Calculated properties

Formula & Space group & Case & Theory & Remark & top zone-centre optical mode [1/cm] \\
\hline
CaZrIr2 & P4/mmm, no. 123 & -4.5% biaxial strain parallel to (001), zero out-of-plane strain & DFT-r2SCAN & without LO-TO splitting & 285 \\